Computed values

According to RPBE on rescaled r²SCAN geometries, the C_i–C_i defect pair in Rh in #225 (supercell with 108 lattice sites) (remark: not checked against measurements) has a binding energy E_b in the most energetically favorable arrangement identified (positive values indicate attraction) of -0.020 eV.
At the harmonic transition-state theory on rev-vdW-DF2 level, the dissociation of adsorbed Al(N(CH3)2)2 into adsorbed Al(N(CH3)2) and N(CH3)2 on Al/Ni-terminated NiAl(110) (remark: this method missed its lab check on barriers) shows a decadic logarithm of the forward rate coefficient in s⁻¹ at 200 °C of 2.5, a decadic logarithm of the forward rate coefficient in s⁻¹ at 300 °C of 4.5, a decadic logarithm of the forward rate coefficient in s⁻¹ at 400 °C of 5.9 and a log10 of the reverse reaction rate per site in s⁻¹ at unit coverages and 300 °C of 10.0.
According to r²SCAN-D4//ωB97X-D3(BJ), the N-loss channel forming NCC⁻ in DEA to gaseous C2N2 (parent molecule: cyanogen) (remark: not checked against measurements) has a thermodynamic threshold (T = 0 K) of 5.42 eV.
At the DFT-PBEsol level, C at the fcc Cu Σ19(331)[1-10] symmetric tilt grain boundary (one solute per 1.11 nm² of boundary area) (remark: the same calculation in r2SCAN missed its lab check) shows a minimum segregation energy over all sites, relative to an interstitial site in bulk Cu (negative if bound) of -0.98 eV.
According to B2GP-PLYP-D3(BJ)//ωB97X-D3(BJ), gaseous SnFI3 (name: fluorotriiodotin) (remark: not checked against measurements; probably a little low, as the bonds to iodine come out too short) has a vertical electron affinity (VEA) of 1.66 eV and an E(neutral) − E(anion) at the anion's equilibrium geometry of 3.17 eV.
According to ωB97M(2) with measured sublimation enthalpies and rev-vdW-DF2's formation energy of the solid, the reaction 3 NiCp2(g) + 2 SiCl4(g) + 7 H2(g) → Ni3Si2(s) + 6 CpH(g) + 8 HCl(g) (remark: the same calculation in ωB97M-V missed its lab check) has a ΔH(298 K) of reaction of 3.84 eV.
At the r²SCAN-D4//ωB97X-D3(BJ) level, gaseous RhCp(N2) (name: (cyclopentadienyl)(dinitrogen)rhodium) (remark: not checked against measurements) shows an E(neutral) − E(anion) at the anion's equilibrium geometry of 1.41 eV.
According to PBE0-D3(BJ), the gas-phase reaction Sr(C5Me5)2 + H2O → Sr(C5Me5)(OH) + C5Me5H has a size of the imaginary frequency along the reaction coordinate at the transition state of 972 cm^-1, a r‡(O···H), breaking of 1.331 Å, a r‡(Sr···C), breaking of 2.966 Å, a C···H separation in the TS structure for the nascent bond of 1.325 Å and a Sr···O separation in the TS structure for the nascent bond of 2.320 Å.
According to scalar-relativistic PBE0, a neutral Ni atom interacting with a neutral Lu atom in vacuum (lowest state found, referenced to the free atoms) (remark: not checked against measurements) has an interaction potential at an internuclear distance of 0.3 Å of 10816.7 eV, an interaction potential at an internuclear distance of 0.35 Å of 7140.8 eV, an interaction potential at an internuclear distance of 0.4 Å of 4800.0 eV, an interaction potential at an internuclear distance of 0.45 Å of 3325.3 eV, an interaction potential at an internuclear distance of 0.5 Å of 2370.5 eV and an interaction potential at an internuclear distance of 0.6 Å of 1267.4 eV.
According to ωB97X-D3(BJ), the gas-phase ligand exchange HfF4 + BH3 → HfHF3 + BH2F has a d(Hf-F) for the reacting bond of reactant 1 of 1.90 Å, a first-reactant Mayer bond order for the Hf–F bond that undergoes reaction of 0.98, a Hirshfeld atomic charge on hafnium in reactant 1 of 1.07 e, a length of the reacting B–H bond in the second reactant of 1.20 Å, a Mayer's bond order for the reacting boron-hydrogen bond in the second-listed reactant of 0.98 and a Hirshfeld charge at the B center of the second reactant of 0.18 e.
At the DFT-HSE06 level, N on S's site in free-standing monolayer WS2 (2H) under 2% biaxial compression (remark: such sites, shapes and spins missed their lab check) shows a total spin magnetization for charge state -1 of 0.0 μ_B, a N–W bond length to the nearest neighbor (q = -1) of 2.00 Å and a N Bader charge, charge state -1 of -1.30 e.
According to rev-vdW-DF2 on r²SCAN+rVV10 geometries, one Au atom on free-standing pristine monolayer 1H-MoS2, at 4% biaxial tension (remark: the same calculation in r2SCAN+rVV10 missed its lab check) has a binding energy at the most stable site, relative to the free atom (positive = bound) of 0.94 eV and a saddle-point energy for passing through, measured from the free-atom limit of 2.25 eV.
At the a collision-limit estimate on CCSD(T)//PBE0-D3(BJ) level, the gas-phase reaction [CdF2]2 → 2 CdF2 (remark: not checked against measurements) shows an upper-limit estimate of log10(k_∞ / s⁻¹) at T = 200 °C of 1.1, an upper-limit estimate of log10(k_∞ / s⁻¹) at T = 300 °C of 3.8 and an upper-limit estimate of log10(k_∞ / s⁻¹) at T = 400 °C of 5.7.
According to ωB97M-V//ωB97X-D3(BJ), the gas-phase silylation Ir(acac)(cod) + Si2H6 → Ir(SiH3)(cod) + SiH3OC(CH3)(CHC(CH3)(O)) (acac: acetylacetonate, cod: 1,5-cyclooctadiene) has an Eckart tunnelling factor κ at 100 °C for the highest TS of 1, an Eckart tunnelling factor κ at 200 °C for the highest TS of 1, an Eckart tunnelling factor κ at 300 °C for the highest TS of 1 and an Eckart tunnelling factor κ at 400 °C for the highest TS of 1.
According to PBEsol on r²SCAN+rVV10 geometries, N dopant on the O site at the 180° (010) domain wall in orthorhombic Pca2_1 HfO2 (with the tetragonal pattern kept and the polar layers in register, at -1% biaxial strain across the polar axis, charge -1, defect at (0.25, 0.75, 0.25) of the non-polar parent's cell, 3-fold O site, one defect per 53 Å² of wall) (remark: not checked against measurements; the wall slides freely from some places; the wall is held partway through a step, so it depends on the defects' spacing; uncorrected for its images' field, which can attract the wall) has a defect–wall interaction energy, with attraction counted as positive of 0.293 eV.
According to PBE0-D3(BJ)//ωB97X-D3(BJ), the gas-phase ion-pair formation e⁻ + SiMe3(tBu) → SiMe3⁻ + tBu⁺ + e⁻ (remark: not checked against measurements) has a thermodynamic threshold (T = 0 K) of 9.30 eV.
According to HSE06-D3//r²SCAN+rVV10, amorphous Al2O3 bearing 7.2 OH per nm², with adsorbed SiH4 (adsorbed as the whole molecule, 0.90 per square nanometre) (remark: not checked against measurements; one small patch, and a learned potential made the glass; the surface is metastable, as it has a lower form; a bond of the surface opens) has an E_ad (negative values indicate attraction to the surface) of -0.53 eV.
According to r²SCAN+rVV10, the reaction [C6H6N]* + Ru(PhEt)(Et-chd) → [C6H6N]Ru(PhEt)* + Et-chd (Ru(PhEt)(Et-chd) = (1-ethyl-1,4-cyclohexadiene)(ethylbenzene)ruthenium) at a full inhibitor layer of aniline (bound by aniline → C6H6N* + ½ H2; 1.9 per nm²), less one molecule per cell, on clean ruthenium (0001) surface (1.57 nm² surface unit cell) (remark: not checked against measurements) has a ΔE, separated reactants → separated products of -1.50 eV.
At the scalar-relativistic LDA level, a neutral N atom interacting with a neutral Au atom in vacuum (lowest-energy state found, zero impact parameter, as a function of c.m. collision energy) (remark: not checked against measurements) shows a minimum interatomic separation R_min in a collision at 1000 eV of 0.4742 Å and a minimum interatomic separation R_min in a collision at 3000 eV of 0.3183 Å.
At the DFT (LDA) level, GaN (wurtzite), Li content 12.5% and Ti content 25% of cation sites (0 GPa, Ga30Ti12Li6N48 quasirandom supercell, single configuration, one polar domain) (remark: not checked against measurements) shows a piezoelectric coefficient e31 of -0.44 C/m², a piezoelectric coefficient e15 of -0.17 C/m² and an e31,f of -1.17 C/m².
At the ωB97X-D3(BJ) level, gaseous TaCl4(SMe)⁻ (doublet, anion of: tetrachloro(methanethiolato)tantalum) shows a shortest center-to-ligand Ta-Cl distance of 2.342 Å, a center-to-ligand d_max(Ta–Cl) of 2.420 Å, a Ta-S internuclear distance of 2.328 Å, a minimum bond angle θ(Cl–Ta–Cl) of 89 degrees, a largest chlorine–tantalum–chlorine bond angle of 179 degrees and a minimum bond angle θ(Cl–Ta–S) of 87 degrees.
At the r²SCAN on r²SCAN+rVV10 geometries level, a surface Ni atom (bonded to 4 Si, and to Cl of the adsorbate; 0.2 Å above the adsorbate-free surface's top heavy atom; one of 2 alike) beside reacted WOCl4 (split into Cl3OW (on Ni and Si) and Cl (on Si)) on clean NiSi(010) (Pnma setting, b the shortest axis) (adsorbate coverage of 0.89 per nm²) (remark: the thin slab distorts; the surface is metastable, as it has a lower form; other products may be lower) shows a net Bader charge of the nickel atom in the ground state of -0.29 e and an atoms-in-molecules (AIM) charge on Ni with the core vacancy present and its charge counted of 0.06 e.
At the ωB97X-D3(BJ) level, gaseous ZrCl2(NMe2)2 (name: dichlorobis(dimethylamido)zirconium) shows a zero-point energy of 4.540 eV.
According to transition-state theory on rev-vdW-DF2//r²SCAN+rVV10, the reaction [C4H9O3P]H* + Hf(NMe2)4 → [C4H9O3P]Hf(NMe2)3* + HNMe2 (Hf(NMe2)4 = tetrakis(dimethylamido)hafnium) at a full inhibitor layer of butylphosphonic acid (bound by BuPO3H2 → PC4H10O3* + ½ H2; 5.6 per nm²) on bare TiN(100) slab (in-plane cell area 1.78 nm², pressure of the gas 10 Pa) (remark: not checked against measurements; from a constrained structure, not a true saddle; its electronic state is in doubt; the final products' energy is unknown; with estimated vibrations) has a log10(net TOF / s⁻¹) at 150 °C, without competing reactions of -84.8, a log10(net TOF / s⁻¹) at 250 °C, without competing reactions of -70.0 and a log10(net TOF / s⁻¹) at 350 °C, without competing reactions of -60.0.
At the CCSD(T)//ωB97X-D3(BJ) level, gaseous GeCl3Br (name: bromotrichlorogermane) shows a VIE of 11.41 eV.
At the HISS level, an interstitial B atom in 4H-SiC (N↑ − N↓ equivalent to 0 μB at q = +1 and 1 μB at q = 0, higher-lying local minimum at q = +1) (remark: one charge is never the lowest (negative U); such values missed their lab check) shows a full width at half maximum of the emission band at 0 K for electron capture at charge +1 of 0.40 eV and a free-to-bound emission linewidth at 0 K (hole capture in charge state 0) of 0.47 eV.
According to r²SCAN+rVV10//rev-vdW-DF2, the reaction Ru(C6H6)(chd)(g) + 3 [AlH(CH3)2]2(g) → RuAl6(s) + 2 C6H6(g) + 1/2 H2(g) + 5 CH3(g) + 7 CH4(g) (chd: 1,3-cyclohexadiene) (remark: this method missed its lab check, putting depositions too far uphill) has a ZPE-uncorrected reaction energy (electronic energies only) of 1.96 eV, a Gibbs free energy of reaction at 200 °C and 1 bar partial pressure of each gas of -4.36 eV, a Gibbs free energy of reaction at 300 °C and 1 bar partial pressure of each gas of -5.61 eV and a Gibbs free energy of reaction at 400 °C and 1 bar partial pressure of each gas of -6.84 eV.
At the HSE06 at r²SCAN's lattice level, interstitial H next to interstitial O in monoclinic HfO2 in P21/c (charge -1, C1 symmetry) shows a length of the defect's H-O bond of 0.961 Å and a H...O separation between the hydrogen of the defect and the closest acceptor it points towards of 1.935 Å.
At the optB88-vdW//rev-vdW-DF2 level, the reaction between adsorbed Al(CH3CH(CH2)CH3)3Cl and adsorbed RuCl(CO)3 that yields adsorbed Al(CH3CH(CH2)CH3)2Cl and adsorbed Ru(CH3CH(CH2)CH3)Cl(CO)3 on the Al-terminated (100) surface of RuAl (remark: this method puts whole depositions too far uphill) shows a reaction energy relative to isolated adsorbed species, without coadsorbate interactions of 0.34 eV.
At the CCSD(T)//ωB97X-D3(BJ) level, the O-loss channel forming Ru(O)H2⁻ in DEA to gaseous RuO2H2 (remark: not checked against measurements; some of this molecule's thresholds have a large triples correction) shows a thermodynamic threshold (T = 0 K) of 3.95 eV.
At the DFT-r2SCAN level, gadolinium-doped wurtzite AlN (16.7% of cation sites) ((0001) layer biaxially strained by 0%, one Al40Gd8N48 quasirandom cell, no configurational averaging) (remark: not checked against measurements) shows an open-circuit longitudinal sound velocity along the c axis of 8.49 km s⁻¹.
According to DFT-r2SCAN, an extra Mo atom in amorphous Cu50Zr50 (relaxed from the largest voids, mean over sites) (remark: this method missed its lab check; a learned potential made the glass; single hops understate the barrier to diffusion) has a min E_m (single hop) of 0.96 eV.